First-principles data

When Ca7Si3N2 [P2/m] is calculated with DFT-r2SCAN, the small-sphere absorption in water over the 400–700 nm range is 11 μm²/μm³ and the small-sphere absorption in water over the 700–1350 nm range is 5.5 μm²/μm³.
When Ag3NiBr2F6 [C2/m] is calculated with r²SCAN+U, the (ρλ)_max (worst transport axis) is 280 ×10⁻¹⁶ Ω m².
When Na5LaW4O16 [I41/a] is calculated with DFT-r2SCAN, the hole effective mass in the ab plane is 15 m_0 and the c-axis hole mass mh,c is 10 m_0.
We ran DFT-r2SCAN on Ca3Pt2 [P-3m1] and found that its average net Bader charge per Ca atom is 1.32 e and its average net Bader charge per Pt atom is -1.98 e.